crystal; case; method; remark; Ru-C distance in the transition state (breaking bond) [Å]; magnitude of the transition state's imaginary frequency (rigid slab) [cm-1]; net Bader charge on the adsorbate in the transition state [e]; zero-point correction to the forward barrier [eV]
reaction Ru(C2H5)Cp(CO)2* → RuCp(CO)2* + C2H5* on Ru(10-15) precovered with 1.8 (Cp) per nm²; A = 1.69 nm²; rev-vdW-DF2; the barrier may be far too high, as the path may not begin at the reactant's lowest pose; 2.85; 163; -0.85; -0.11